{"compound": "Co4ZrCaSi4", "space_group": "C2/m", "method": "r²SCAN", "remark": "doubtful: it includes the strain energy of another functional's geometry", "heat of formation [eV atom⁻¹]": -0.6}
{"compound": "SnPbLa6", "space_group": "P4/mmm", "method": "GGA-PBE", "heat of formation [eV atom⁻¹]": -0.4}
{"compound": "NiMnZr12Te4", "space_group": "P-62m", "method": "GGA-PBEsol", "remark": "doubtful: it includes the strain energy of another functional's geometry", "heat of formation [eV atom⁻¹]": -0.6}
{"compound": "In3TeSeS", "space_group": "Cm", "system": "two-dimensional (2D) nanosheet, 1 layer", "method": "PBE+D3(BJ)", "heat of formation [eV atom⁻¹]": -0.4}
{"compound": "Sc2Ge2S5", "space_group": "P-3m1", "system": "two-dimensional (2D) nanosheet, 1 layer", "method": "LDA", "remark": "doubtful: it includes the strain energy of another functional's geometry", "heat of formation [eV atom⁻¹]": -1.2}
{"compound": "HgGeBr5Cl", "system": "sheet", "method": "GGA-PBEsol", "heat of formation [eV atom⁻¹]": -0.6}
{"compound": "Sc2O3", "space_group": "C2/m", "method": "rev-vdW-DF2", "remark": "doubtful: it includes the strain energy of another functional's geometry", "heat of formation [eV atom⁻¹]": -3.7, "lab value": "Sc2O3 (Ia-3): formation enthalpy = -1908.7 kJ/mol (298 K)"}
{"compound": "In6P4AsSb", "space_group": "Cm", "method": "r²SCAN", "heat of formation [eV atom⁻¹]": -0.3}